Calculations on CH2CCHCCH adsorbed on Ni/Si-terminated NiSi(010) (axes b < a < c) with RPBE//rev-vdW-DF2 (remark: the same calculation in rev-vdW-DF2 missed its lab check on binding energies) yield a harmonic free energy of adsorption at 10 Pa (200 °C) of -1.43 eV, a harmonic free energy of adsorption at 10 Pa (300 °C) of -1.08 eV and a harmonic free energy of adsorption at 10 Pa (400 °C) of -0.74 eV. With LAK on r²SCAN geometries, we obtain for an O atom (neighbours Ga at 1.88 Å (which has 4 O), In at 2.13 Å (5 O), In at 2.20 Å (5 O), In at 2.59 Å (4 O); 2.74 Å from the defect) at an O vacancy (charge 0; the missing O was bonded to 2 In and 1 Zn; nearest metals In at 2.0 Å, Zn at 2.1 Å, In at 2.6 Å, In at 2.7 Å and Ga at 3.4 Å) in In-Ga-Zn oxide (amorphous, 3:1:1 metal atomic ratio) (remark: such values missed their lab check; a learned potential made the glass; it may ionize in a larger cell) a quadrupole coupling C_Q of ¹⁷O of 2.57 MHz and a field-gradient asymmetry η of 0.37. Calculations on one HF molecule in amorphous SiO$_2$ (OH/Si = 1/6, modeled as Si$_{36}$O$_{75}$H$_6$) (at one cell's bottleneck, in a ring of 9 Si and 9 O atoms, centred 2.14 Å from the nearest atom of the undisturbed glass, closest contact H to O 1.54 Å) with transition-state theory on r²SCAN+rVV10 (remark: not checked against measurements; the glass is a bond-switching model; uncertain by an order of magnitude or more; a real film may be far more permeable) yield a log10 of the permeability in mol/(m s Pa) (that cell's, dilute gas, 200 °C) of -18.5 and a log10 of the permeability in mol/(m s Pa) (that cell's, dilute gas, 400 °C) of -17.5. Calculations on the gas-phase dissociative electron attachment e⁻ + Hacac → CH3CCHC(O)CH3 + OH⁻ (parent molecule: acetylacetone (enol)) with CCSD(T)//ωB97X-D3(BJ) (remark: not checked against measurements) yield a thermochemical threshold energy at 0 K of 3.30 eV.